Simulation summary

r²SCAN on HSE06 geometries gives the complex formed by C replacing O and Sr replacing Hf in monoclinic HfO₂ (charge -1, spin 1/2, on the O site with 3 Hf at a mean 2.08 Å, about C1 symmetry, nucleus: Hf with 6 O at 2.02 to 2.29 Å and 1 C at 2.25 Å, 2.25 Å from the atom with the most spin) a net spin on the atom (in its Voronoi cell) of 0.009 electrons. r²SCAN on HSE06 geometries gives P on Si's site next to Sc on Si's site in 4H-SiC [P63mc] (4H polytype, charge +1, spin 1/2, on the quasi-cubic site of Si and the quasi-cubic site of Si, about C1 symmetry, nucleus: P with 4 C at 1.75 to 1.83 Å, part of the defect, 5.14 Å from the atom with the most spin) a net spin on the atom (in its Voronoi cell) of 0.000 electrons. DD-PBE0 on HSE06 geometries predicts that Pt on Hf's site in HfZrO4 [Pc] (polar orthorhombic phase, Hf and Zr in alternate (001) planes, charge -1, spin 1/2, about C1 symmetry, nucleus: Hf with 7 O at 2.06 to 2.25 Å, 3.57 Å from the atom with the most spin) has a net spin on the atom (in its Voronoi cell) of 0.000 electrons. r²SCAN on HSE06 geometries predicts that the complex formed by Hf replacing Si and N replacing O in α-quartz SiO₂ [P3₂21] (charge +2, spin 1/2, about C1 symmetry, nucleus: Si with 4 O at 1.58 to 1.74 Å, 2.74 Å from the atom with the most spin) has a net spin on the atom (in its Voronoi cell) of 0.003 electrons. HSE06 hybrid DFT gives the complex formed by N replacing P and S replacing P in zinc-blende GaP (charge 0, spin 1/2, about Cs symmetry, nucleus: Ga with 1 N at 2.05 Å, 2 P at 2.43 to 2.44 Å and 1 S at 2.59 Å, with the most spin) (remark: this charge is never the stable one) a net spin on the atom (in its Voronoi cell) of 0.208 electrons, a net s spin on the atom (in its PAW sphere) of 0.133 electrons, a net p spin on the atom (in its PAW sphere) of 0.037 electrons and a net d spin on the atom (in its PAW sphere) of 0.010 electrons. PBEsol on HSE06 geometries gives the complex formed by a substitutional Ge impurity and a substitutional Te impurity in diamond cubic Si (charge +1, spin 1/2, about C3v symmetry, nucleus: Si with 4 Si at 2.35 to 2.36 Å, 8.17 Å from the atom with the most spin, mean of 6 alike) (remark: probably depends on the cell's size; sensitive to the k-mesh) a net spin on the atom (in its Voronoi cell) of 0.005 electrons. r²SCAN on HSE06 geometries gives the complex formed by Sc replacing Zr and the H interstitial in monoclinic ZrO₂ (charge -1, spin 1/2, about C1 symmetry, nucleus: Sc with 7 O at 2.09 to 2.23 Å and 1 H at 2.27 Å, part of the defect, 4.18 Å from the atom with the most spin) (remark: this charge is never the stable one) a net spin on the atom (in its Voronoi cell) of 0.007 electrons.